Computed values

Task: estimate the HSE06 on r2SCAN geometries result for an O atom (bonded to 1 In and 3 Zn; to 1 In, 1 Ga and 2 Zn without the defect; 2.25 Å from the defect) at an O vacancy (charge +2; the missing O was bonded to 1 In, 1 Ga and 2 Zn; nearest metals Zn at 1.6 Å, In at 2.3 Å, Zn at 2.3 Å, Ga at 2.7 Å and In at 3.4 Å) in a-InGaZnO4 cooled at a rate of 270 × 10¹² K/s (remark: such values missed their lab check; a learned potential made the glass).
Answer: oxygen-17 quadrupolar coupling C_Q 2.20 MHz